First-principles data

[r2SCAN] an As dangling bond (backed by two Ga and one In) near the interface of Al2O3 on In0.5Ga0.5As(110), 1.0 Å into the In0.5Ga0.5As from interface 1, the upper (110) face of In0.5Ga0.5As against Al2O3, total charge 0, reaction: As• + H2O → As-OH + H (remark: one path at one site in one model; the released atom ends up bonded, not free; an end point may not be fully relaxed; more than one step, with one saddle converged; not checked against measurements): apparent reaction barrier measured from the isolated neutral dangling bond and gaseous H2O = 1.22 eV
[HSE06] Si₂Ge≡Si• centre near the interface of SiO2 on Si0.75Ge0.25(110) pseudomorphically strained to Si, 0.8 Å into the Si0.75Ge0.25 from interface 2, total charge 0, reaction: Si• + H2O → Si-OH + H (remark: one path at one site in one model; the bonds that change differ from those named; the released atom ends up bonded, not free; an end point may not be fully relaxed; not checked against measurements): apparent reaction barrier measured from the isolated neutral dangling bond and gaseous H2O = 1.17 eV, energy of the final state with respect to the neutral dangling bond plus free H2O = 0.76 eV